Q: What does DFT (PBEsol) give for the (10-10) face of CaPtGe (P-62m) (12.1 Å thick layer)?
A: The DOS within ~0.2 eV of E<sub>F</sub> is 0.456 states/eV per atom.

Q: What does DFT (r2SCAN) give for the (110) surface of YbHg (Pm-3m) (15.6 Å film) (remark: doubtful)?
A: The DOS within ~0.2 eV of E<sub>F</sub> is 2.215 states/eV per atom.

Q: What does DFT (PBEsol) give for Ag2CuSnSe4 (I-42m)?
A: The DOS within ~0.2 eV of E<sub>F</sub> is 0.506 states/eV per atom, the Hill shear modulus is 14.42 GPa, the Young's modulus E in the Hill approximation is 40.10 GPa, the elastic stiffness coefficient c<sub>11</sub> is 68.48 GPa, the elastic stiffness coefficient c<sub>12</sub> is 53.23 GPa and the elastic stiffness coefficient c<sub>13</sub> is 57.36 GPa.

Q: What does BEEF-vdW give for the (10-11) face of Ni<sub>2</sub>AgSn<sub>4</sub> (R-3m) (10.9 Å thick layer)?
A: The DOS within ~0.2 eV of E<sub>F</sub> is 0.419 states/eV per atom.

Q: What does hybrid DFT (HSE06) give for the (001) face of Fe<sub>2</sub>PdNi<sub>6</sub> (C2/m) (14.3 Å thick layer)?
A: The DOS within ~0.2 eV of E<sub>F</sub> is 0.360 states/eV per atom, the spin polarisation near the Fermi level is -43.54 % and the maximum atom-resolved spin moment is 3.452 Bohr magnetons.

Q: What does vdW-DF-cx give for a (100) film of Hf2Si (about 10 Å thick)?
A: The DOS within ~0.2 eV of E<sub>F</sub> is 0.666 states/eV per atom.

Q: What does HISS give for the (010) face of TiBi<sub>2</sub> (Fddd) (7.6 Å thick layer)?
A: The DOS within ~0.2 eV of E<sub>F</sub> is 0.513 states/eV per atom.

Q: What does hybrid DFT (HSE06) give for the (110) face of La<sub>3</sub>Ru<sub>2</sub>Cu<sub>4</sub> (C2/m) (7.8 Å thick layer)?
A: The DOS within ~0.2 eV of E<sub>F</sub> is 0.333 states/eV per atom.

Q: What does DFT (LDA) give for the (100) face of SrCoSi (P4/nmm) (3.9 Å thick layer)?
A: The DOS within ~0.2 eV of E<sub>F</sub> is 0.747 states/eV per atom.

Task: estimate the hybrid DFT (HSE06) result for the (010) surface of VNi2Ge (P21/m) (7.6 Å film).
Answer: DOS within ~0.2 eV of E<sub>F</sub> 0.405 states/eV per atom

Task: estimate the DFT (PBEsol) result for MgLaAg2 (P63/mmc).
Answer: DOS within ~0.2 eV of E<sub>F</sub> 0.850 states/eV per atom, Hill shear modulus 23.62 GPa, Young's modulus E in the Hill approximation 63.16 GPa, elastic stiffness coefficient c<sub>11</sub> 93.80 GPa, elastic stiffness coefficient c<sub>12</sub> 51.30 GPa and elastic stiffness coefficient c<sub>13</sub> 47.91 GPa

Task: estimate the hybrid DFT (HSE06) result for the (100) face of TiMn<sub>2</sub>Ga<sub>5</sub> (I4/mmm) (3.8 Å thick layer).
Answer: DOS within ~0.2 eV of E<sub>F</sub> 0.535 states/eV per atom, spin polarisation near the Fermi level -38.23 % and maximum atom-resolved spin moment 4.125 Bohr magnetons

Task: estimate the r²SCAN+SOC result for Pd<sub>4</sub>Ag (R-3m).
Answer: DOS within ~0.2 eV of E<sub>F</sub> 1.498 states/eV per atom

Q: What does GAM give for Nb<sub>8</sub>Ru (I4/mmm)?
A: The DOS within ~0.2 eV of E<sub>F</sub> is 1.069 states/eV per atom.

Q: What does DFT (PBEsol) give for the (10-11) face of dititanium nitride (P-31m) (12.9 Å thick layer)?
A: The DOS within ~0.2 eV of E<sub>F</sub> is 0.917 states/eV per atom.

Task: estimate the DFT (PBEsol) result for a (001)-oriented slab of Ir<sub>2</sub>In<sub>5</sub> (around 11 angstroms thick, outermost indium swapped out for zinc).
Answer: DOS within ~0.2 eV of E<sub>F</sub> 0.339 states/eV per atom